{"compound": "Ag2 F4 Sr1", "space_group": "I4/mmm, no. 139", "method": "r²SCAN+rVV10", "energy of formation [eV/atom]": -2.47}